{"compound": "T′-lanthanum cuprate", "space_group": "I4/mmm", "system": "point defect Na_La, substitution level 1/10", "method": "HSE06 hybrid DFT", "substitution energy E_sub [eV]": 9.65}
{"compound": "Mo₃Nb₄Rh", "space_group": "Pmmm", "system": "point defect W_Nb (next to 4 Mo and 4 Rh), substitution level 1/16", "method": "HSE06 hybrid DFT", "substitution energy E_sub [eV]": 0.89}
{"compound": "Ga₂La₃Ni₄", "space_group": "C2/m", "system": "point defect Al_Ga, substitution level 1/6", "method": "r2SCAN meta-GGA", "substitution energy E_sub [eV]": 0.13}
{"compound": "CuGe₂Zr", "space_group": "P4/nmm", "system": "point defect Pd_Cu, substitution level 1/8", "method": "r2SCAN meta-GGA", "substitution energy E_sub [eV]": -0.31}
{"compound": "Al₇CaCu₂Y₂", "space_group": "R3̄m", "system": "point defect Cd_Al (6-fold site), substitution level 1/28", "method": "MACE-MPA-0 (machine-learned potential)", "substitution energy E_sub [eV]": 0.50}
{"compound": "In₂PdPtTi₂", "space_group": "P6̄m2", "system": "point defect Ga_In (next to 3 Pd, 2 Pt and 6 Ti), substitution level 1/12", "method": "N12", "remark": "doubtful: it includes the strain energy of another functional's geometry", "substitution energy E_sub [eV]": -0.63}
{"compound": "At₄Ta", "space_group": "C2/m", "system": "point defect I_At (site 3 of 3), substitution level 1/24", "method": "TM", "remark": "doubtful: it includes the strain energy of another functional's geometry", "substitution energy E_sub [eV]": -0.35}
{"compound": "Rh2O3(II)-type alumina", "system": "point defect Zr_Al, substitution level 1/16", "method": "DFT (PBEsol)", "remark": "doubtful: the cell isn't fully relaxed", "substitution energy E_sub [eV]": 2.04}